With PBEsol ΔSCF on r²SCAN+rVV10 geometries, we obtain for an N atom (in C4H13N2Si; bonded to 2 C and Si; accepting an H bond from N; one of 2 alike) of the adsorbed product of the step N-H* + SiH(NMe2)3 → N-SiH(NMe2)2* + HNMe2 on (NH2 + H)/AlN(10-10) (one Al-NH2 bond per top Al, one N-H bond per top N) (coverage 1.08 × 10¹⁴ cm⁻²) (remark: its lab check passed, but had no case like this; the product may have lower forms) a BE(N 1s) relative to E_vac of the surface prior to adsorption (single-line experimental calibration) of 402.74 eV and a N 1s binding energy shift relative to the substrate peak of 1.80 eV.